Computed values

KHBr2 in I4/mcm by WC -> Hill shear modulus 7.54 GPa, E_VRH 19.09 GPa, elastic stiffness constant C11 27.45 GPa, elastic stiffness constant C12 14.37 GPa, elastic stiffness constant C13 6.89 GPa, elastic stiffness constant C33 17.43 GPa
Ni2Cu3AlIn4 in Cm by r2SCAN -> E_form -0.15 eV/atom
MnNi2Ga3(110) surface in P4/mmm, 7.7 Å slab by HSE06 -> electron work function 4.64 eV
CaPb3Ge2O8 in C2 by r2SCAN (remark: doubtful: the cell and its end members may not have kept one structure) -> energy relative to the composition-weighted average of Ca2GeO4 and Pb2GeO4 in their Fddd forms -5.636 meV per atom
La2AlSi in Pmc21, silicon-site lead (Pb_{Si}), 1/8 substitution by HSE06 -> ΔE_sub 0.30 eV
Ca6La3AlGa2N3 in C2/m by PBEsol -> mean separation ⟨d⟩ between aluminum and its 12 closest neighbors 3.456 Å, mean separation ⟨d⟩ between gallium and its 12 closest neighbors 3.449 Å
ordered InAs0.75Sb0.25 in I-42m, neutral antimony vacancy (V_{Sb}), pure-element reservoirs, 32-atom supercell by HSE06 (remark: doubtful: it includes the strain energy of another functional's geometry) -> ΔE_f 2.88 eV
CoCuAl in F-43m, Zn substituting for Cu, 1 in 8 by LDA (remark: doubtful: it includes the strain energy of another functional's geometry) -> ΔE_sub -0.01 eV